Within r2SCAN+rVV10 on r2SCAN geometries, cleavage along a (0001) plane doped with Hf at Ru sites in elemental ruthenium in P6_3/mmc (3.95 Hf atoms/nm² (1 per 4 primitive surface cells), charge-neutral supercell, cleaved between atomic layers 2.13 Å apart) (remark: not checked against measurements) is found to have a W_sep(with Hf) − W_sep(pure) per Hf atom for rigid cleavage of -0.56 eV, a peak cohesive stress in unrelaxed cleavage, approximated by the stress at r2SCAN's peak-stress opening of 38.8 GPa and a relative change in peak traction compared with the pure crystal, estimated at the r2SCAN peak opening of -7.5 %. a regular Hf-O bond near the interface of orthorhombic Hf0.5Zr0.5O2(100) on amorphous Al2O3 (0.0 Å into the amorphous Al2O3 from interface 1, total charge 0, reaction: among the atoms of Hf-O + H2O, a step that breaks Al-O, Al-O, Al-O and O-H and forms Zr-O, Hf-O, Al-O, Al-O, Al-O and O-H) was studied in HISS (remark: one path at one site in one model; a more direct path may be much lower; more than one step, with one saddle converged; not checked against measurements), where its forward activation energy equals 1.10 eV and its backward barrier equals 1.18 eV.